Computed values

r2SCAN+rVV10 gives lanthanum–scandium co-doped tetragonal Hf0.5Zr0.5O2 (P42/nmc), on 6.25% and 6.25% of cation sites respectively, with 3.12% of O sites vacant as compensation (no applied stress, one SQS realization with cell contents Hf14Zr14La2Sc2O62) a volume per cation site of 33.76 Å³.
rev-vdW-DF2//r2SCAN+rVV10 predicts that the removal of one surface atom as SiH2(g) on Si(111), with one H on each top Si atom, after adsorbing 10.4 H per nm² (1.15 nm² cell) (remark: not checked against measurements; a rebuilt layer, which a real surface needn't reach; an upper bound) has a removal energy (at the easiest site found, with any ligands taken from the surface) of 4.49 eV.
HISS predicts that a Ge dangling bond backed by two Si and one Ge near the interface of SiO2 on relaxed Si0.5Ge0.5(001) (z = 1.4 Å into Si0.5Ge0.5, with z = 0 at interface 1) (remark: one site in one model; the same calculation in HSE06 failed its lab check on Si and SiC) has an effective correlation energy U (charge 0) of 0.76 eV.
PBEsol on r2SCAN+rVV10 geometries gives Y-doped SrTiO3 perovskite with 1 Y on Ti sites and 1 interstitial hydrogen per 8 f.u. (lowest-energy configuration found, zero stress, space group P1, pseudocubic axes with a ≤ b ≤ c) (remark: not checked against measurements) a mean Born effective charge of H along a of 1.37 e, a mean Born effective charge of H along b of 0.29 e and a mean Born effective charge of H along c of 0.28 e.
LAK on r2SCAN geometries gives an In atom (neighbours O at 2.11, 2.11, 2.12, 2.17 and 2.32 Å; nearest metal Zn at 2.89 Å; 2.74 Å from the defect) at interstitial H (charge 0; as H on metal; nearest metals Zn at 1.6 Å, Zn at 1.8 Å, In at 2.7 Å, Zn at 2.9 Å and Zn at 2.9 Å) in amorphous indium-zinc oxide (1:5 In:Zn) (remark: a learned potential made the glass; the structure isn't a minimum in HSE06; this form is never the stable one in HSE06) a net s spin on the atom (in its PAW sphere) of -0.002 electrons, a net p spin on the atom (in its PAW sphere) of -0.003 electrons and a net d spin on the atom (in its PAW sphere) of 0.000 electrons.
PBEsol on rescaled r2SCAN geometries predicts that the V_Al–N complex in IrAl (Pm-3m, No. 221) (N with 3 Al and 2 Ir neighbors, including Al vacancy formation, chemical potentials from gaseous N2 for N and the pure element for Al) (remark: not checked against measurements; the real crystal is probably full of vacancies, unlike this ideal one) has a solution energy (without zero-point energy) of 4.40 eV and a solution energy (with zero-point energy from r2SCAN) of 4.44 eV.
r2SCAN-D4//ωB97X-D3(BJ) gives H⁺ fragment ion production via e⁻ + SeHF → SeF + H⁺ + 2e⁻ in the gas phase (remark: not checked against measurements) a thermochemical threshold energy at 0 K of 16.63 eV.
r2SCAN+rVV10//rev-vdW-DF2 predicts that the reaction CH3NC(CH3)NCH* → CH3NC(CH3)NC* + H* on Ru(0001) (remark: not checked against measurements) has a reaction energy (each species adsorbed separately) of -0.23 eV.